DFT results

ordered Hf2.5Ti2.5Ge3 (space group Amm2), neutral O_i, 32-atom supercell by DFT (r2SCAN) => density of states within about 0.4 eV of the Fermi level 0.519 states/eV per atom
intermetallic Rh7Pt5 (space group C2/m), Fe_Rh (next to 5 Pt and 7 Rh), 1 out of 21 by DFT-PBEsol => density of states within about 0.4 eV of the Fermi level 1.454 states/eV per atom, spin polarisation near the Fermi level 3.70 %, net spin moment of the cell 4.371 μB, largest spin moment on one atom 3.094 μB